Computed values

Crystal  Case  Method  Remark  Result
gaseous AlMe2(CH2Ph)  name: (benzyl)dimethylaluminium  ωB97X-D3(BJ)  -  zero-point energy 5.179 eV
gaseous TaCl4⁻  triplet, anion of: tantalum tetrachloride  ωB97X-D3(BJ)  a ground state's spin is unsure  zero-point energy 0.101 eV; lowest harmonic wavenumber 19 cm-1; highest harmonic wavenumber 339 cm-1
gaseous BCl(OH2)⁻  doublet, anion of: aquachloroboron  ωB97X-D3(BJ)  the ion is at best metastable  zero-point energy 0.664 eV; lowest harmonic wavenumber 43 cm-1; highest harmonic wavenumber 3891 cm-1
gaseous SiCl2(OtBu)  name: (tert-butoxo)dichlorosilicon  ωB97X-D3(BJ)  -  zero-point energy 3.563 eV
gaseous MoMeCl2⁻  quintet, anion of: dichloro(methyl)molybdenum  ωB97X-D3(BJ)  -  zero-point energy 0.981 eV; lowest harmonic wavenumber 32 cm-1; highest harmonic wavenumber 3085 cm-1
gaseous RhCp(CO)(py)⁻  doublet, anion of: carbonyl(cyclopentadienyl)(pyridine)rhodium  ωB97X-D3(BJ)  -  zero-point energy 4.866 eV
gaseous BCl2⁻  singlet, anion of: boron dichloride  ωB97X-D3(BJ)  -  zero-point energy 0.082 eV
gaseous Mo(PF3)2  name: bis(trifluorophosphine)molybdenum  ωB97X-D3(BJ)  a ground state's spin is unsure  zero-point energy 0.578 eV
gaseous HfCl2(OtBu)  name: (tert-butoxo)dichlorohafnium  ωB97X-D3(BJ)  -  zero-point energy 3.490 eV
gaseous Ir(EtCp)(C2H4)  name: (ethylcyclopentadienyl)(ethylene)iridium  ωB97X-D3(BJ)  -  zero-point energy 5.316 eV
gaseous WO2(NMe2)2⁻  doublet, anion of: bis(dimethylamido)dioxotungsten  ωB97X-D3(BJ)  -  zero-point energy 4.591 eV
gaseous Ru(Me-amd)⁻  quintet, anion of: (N,N'-dimethylacetamidinato)ruthenium  ωB97X-D3(BJ)  -  zero-point energy 3.520 eV
gaseous SiOCl⁺  singlet, cation of: chlorooxosilicon  ωB97X-D3(BJ)  -  zero-point energy 0.151 eV
gaseous Te(CF3)2⁺  doublet, cation of: bis(trifluoromethyl)tellurium  ωB97X-D3(BJ)  -  zero-point energy 0.769 eV
gaseous ClF2⁺  singlet, cation of: chlorine difluoride  ωB97X-D3(BJ)  -  zero-point energy 0.137 eV
gaseous CClBr3⁻  doublet, anion of: tribromochloromethane  ωB97X-D3(BJ)  -  zero-point energy 0.175 eV; lowest harmonic wavenumber 54 cm-1; highest harmonic wavenumber 790 cm-1
gaseous MoCp(OH)⁺  quartet, cation of: (cyclopentadienyl)(hydroxo)molybdenum  ωB97X-D3(BJ)  -  zero-point energy 2.684 eV
gaseous RuMe(CO)2⁻  singlet, anion of: dicarbonyl(methyl)ruthenium  ωB97X-D3(BJ)  -  zero-point energy 1.365 eV
gaseous Ni(CO)2(NCMe)⁺  doublet, cation of: (acetonitrile)dicarbonylnickel  ωB97X-D3(BJ)  -  zero-point energy 1.704 eV
gaseous B(tBu)Cl2⁻  doublet, anion of: (tert-butyl)dichloroborane  ωB97X-D3(BJ)  -  zero-point energy 3.453 eV
gaseous SnFI3⁺  doublet, cation of: fluorotriiodotin  ωB97X-D3(BJ)  -  zero-point energy 0.110 eV; lowest harmonic wavenumber 43 cm-1; highest harmonic wavenumber 680 cm-1
gaseous SiF(OMe)2  name: fluorodimethoxosilicon  ωB97X-D3(BJ)  -  zero-point energy 2.410 eV
gaseous ReF3⁻  quartet, anion of: rhenium trifluoride  ωB97X-D3(BJ)  -  zero-point energy 0.139 eV
gaseous Al(OMe)3⁻  doublet, anion of: trimethoxoaluminium  ωB97X-D3(BJ)  the ion is at best metastable  zero-point energy 3.378 eV